NbW3 (Ama2) by DFT (PBEsol) -> DOS near EF (about ±0.2 eV) 0.637 states/eV per atom
AlNbTiC (P-6m2), under uniaxial strain of +3% in the [0001] direction, other dimensions fixed by DFT (PBEsol) -> DOS near EF (about ±0.2 eV) 0.348 states/eV per atom, energy relative to the unstrained structure 10.58 meV per atom, σ (uniaxial, tension positive) 7.891 GPa
Mo2W (Fmmm) by revTPSS -> DOS near EF (about ±0.2 eV) 0.533 states/eV per atom, Fermi velocity averaged over the Fermi surface 7.614 10⁵ m/s
SnSi3C2Ge2 (Pm) by rev-vdW-DF2 -> DOS near EF (about ±0.2 eV) 0.267 states/eV per atom